We ran r2SCAN on a (110)-oriented surface of B2 DyMg and found that its electron work function is 3.66 eV.
We ran r2SCAN on a (110)-oriented surface of Be2WMoN4 in Pmn21, no. 31 and found that its electron work function is 4.03 eV.